Calculated properties

monoclinic Si4C3Ge (Cm) | DFT-PBE | ΔHf: 0.56 eV/atom